Simulation summary

rhombohedral Cr1 Mn3 O6 (R-3) by r²SCAN+U => lattice vibrational free energy at 50 K 69 meV per atom, lattice vibrational free energy at 100 K 69 meV per atom, lattice vibrational free energy at 200 K 62 meV per atom, lattice vibrational free energy at 298 K 48 meV per atom, lattice vibrational free energy at 600 K -29 meV per atom, lattice vibrational free energy at 1000 K -187 meV per atom